First-principles data

| Crystal | System | Method | Remark | Apparent activation barrier, referenced to the gas-phase reactant [eV] |
|---|---|---|---|---|
| the reaction CH3CH2OH* → CH3CH2O* + H* on Ru(0001) precovered with 3.1 Me-amd per nm² | 1.59 nm² cell, Me-amd: N,N'-dimethylacetamidinate | rev-vdW-DF2 | this method missed its lab check on clean surfaces' barriers; any barrier to entering the layer is left out | 0.27 |